Measurements on HgCN2 (phase not stated) find a formation enthalpy of 276 kJ/mol (298 K). Calculations on HgCN2 (space group R-3m) with PET-OMAD-S (machine-learned potential) yield an enthalpy of formation of 0.4 eV/atom.
With LDA, we obtain for CCl3F3Si (space group C2/m) (at 2 GPa) a directionally averaged hole effective mass (harmonic mean) of 1.838 m₀.
With rMS-RPBEl, we obtain for NbAl2Co (space group I4/mmm) (spins alternating (110) planes) (remark: doubtful: it includes the strain energy of another functional's geometry) an energy difference ΔE relative to the calculation started from ferromagnetic (FM) order of -135.1 meV per Co atom.
Calculations on RbCrVCl6 (space group P-31c) (+1.5% biaxial strain in the (0001) plane) with TASK yield a highest spin moment of any atom of 3.351 μB.
Calculations on BaHfP2 (space group R-3m) with OFR2 yield an enthalpy of formation of -1.3 eV/atom.
Calculations on GeCl3F3Si (space group C2/m) (at 2 GPa) with HSE06+D3 yield an a of 12.65 Å, a cell parameter along the b axis of 9.197 Å, a unit cell dimension c of 5.781 Å, a density of 2.612 g/cc, a mean NN distance of 1.856 Å and a shortest Si nearest-neighbour distance of 1.996 Å.
With AM05, we obtain for TiAu2 (space group I4/mmm) (+0.75% biaxial strain in the (110) plane) (remark: doubtful: the smearing may have much effect on the result) a total magnetic moment per atom of 0.1 μB per atom.
With EAM (force field), we obtain for ZrFePt4 (space group F-43m) a mean atomic volume of 16 Å³ per atom.